Computed values

Ni on Mo's site beside a vacancy of S in free-standing monolayer 2H-MoS2 was studied in r2SCAN+rVV10 (remark: such values missed their lab check), where its (+/0) thermodynamic transition level above the valence band edge equals 0.18 eV, its (+/0) thermodynamic transition level below the conduction band edge equals 1.59 eV, its charge-state transition energy E(+1/0) on the absolute vacuum scale equals -5.98 eV, its (0/−) thermodynamic transition level above the valence band edge equals 1.38 eV, its (0/−) thermodynamic transition level below the conduction band edge equals 0.39 eV and its charge-state transition energy E(0/-1) on the absolute vacuum scale equals -4.78 eV.
Pd_Zr in zircon (ZrSiO4) was studied in r2SCAN with HSE06 band edges (remark: less sure for a partly filled d or f shell; an unsure finite-size correction; the host's gap may be too narrow), where its (2−/3−) thermodynamic transition level above the valence band edge equals 5.02 eV and its (2−/3−) thermodynamic transition level below the conduction band edge equals 1.43 eV.
Within G0W0@r2SCAN + r2SCAN relaxation energies, W_Zn in zincblende zinc(II) sulfide (remark: spin-orbit coupling matters here, and is left out; less sure for a partly filled d or f shell; the host's gap may be too narrow; not converged with the cell's size; not checked against measurements) is found to have a (+/0) thermodynamic transition level above the valence band edge of 2.80 eV.
Within DD-r2SCAN, a vanadium dopant on a zinc site in wurtzite zinc(II) oxide (total magnetic moment 0 μB for q = +3 and 1 μB for q = +2) is found to have a (3+/2+) thermodynamic transition level above the valence band edge of 0.93 eV and a (3+/2+) thermodynamic transition level below the conduction band edge of 2.42 eV.
Within HSE, Ge on Ga's site next to Zn on Ga's site in β-Ga2O3 (space group C2/m) (in its lowest form at each charge) (remark: the pair may not be bound; not checked against measurements) is found to have a (2+/+) thermodynamic transition level above the valence band edge of 0.30 eV, a dε(+2/+1)/dP, referenced to the VBM of -9 meV/GPa and a pressure derivative of the (+2/+1) level depth below the conduction-band minimum of 56 meV/GPa.
Within HISS, Si on Hf's site next to W on Hf's site in monoclinic HfO2 (space group P21/c) (net spin 1 μB at charge -1 and 2 μB at charge -2, in a metastable form at charge -2) (remark: may be a broken-symmetry spin state; this method missed its lab check) is found to have a (−/2−) thermodynamic transition level above the valence band edge of 5.84 eV and a (−/2−) thermodynamic transition level below the conduction band edge of 0.74 eV.
As_Ga in zincblende gallium(III) phosphide (total magnetic moment 0 μB for q = 0 and 1 μB for q = -1) was studied in HSE, where its (0/−) thermodynamic transition level above the valence band edge equals 2.14 eV and its (0/−) thermodynamic transition level below the conduction band edge equals 0.12 eV.
Within r2SCAN+rVV10, Sb_Se in free-standing monolayer 1T-SnSe2 (remark: a shallow level, mostly set by the cell's size; depends on the cell's size; such values missed their lab check) is found to have a (+/0) thermodynamic transition level above the valence band edge of 0.77 eV, a (+/0) thermodynamic transition level below the conduction band edge of 0.33 eV and a charge-state transition energy E(+1/0) on the absolute vacuum scale of -5.56 eV.